crystal, system, theory, remark, shift of the metal/oxide barrier for electrons (positive toward higher effective work function) [eV]
Al on Zr's site in a stack of orthorhombic Hf0.5Zr0.5O2 between W(001) electrodes with 6.0 more O per nm², "sheet concentration 7.5×10¹³/cm², in orthorhombic Hf0.5Zr0.5O2 at a position bonded to 7 oxygen atoms, 3.1 Å off the electrode's outermost atomic layer at interface 1", DFT-HSE06, one site in one model; only its sign was checked against measurements, -0.05
substitutional Al on the N site in the TiN(111)/orthorhombic Hf0.5Zr0.5O2/TiN(111) stack with 5.6 extra O atoms per nm², "outermost electrode layer at interface 1, site coordinated by 6 Ti, 6.3×10¹³ cm⁻²", DFT-r2SCAN, one site in one model; the defect moves or rebonds away from this site; the oxide holds a little charge at the Fermi level; only its sign was checked against measurements, 0.03
C substituting for O in a W(110)/monoclinic HfO2(010)/W(110) stack, "1.4 Å from the outermost atomic plane of the electrode at interface 1, coordinated by 1 Hf and 2 W, 9.4×10¹³ cm⁻²", DFT-PBEsol, one site in one model; the defect moves or rebonds away from this site; includes a wider rearrangement of the stack; only its sign was checked against measurements, 0.04
"O vacancy (V_O) in an MIM stack of monoclinic HfO2(010) with TiN(001) electrodes, 3.7 more O atoms/nm²", "interface 2, m-HfO2 side, 4.3 Å from the electrode's surface plane, site bonded to 4 Hf, 9.4×10¹³ /cm²", DFT-HSE06, one site in one model; includes a wider rearrangement of the stack; only its sign was checked against measurements, -0.15